Sr$_2$AuZn [No. 11], keeping the Sr$_2$RhZn lattice by PBEsol -> theoretical VBM–CBM gap 0.00 eV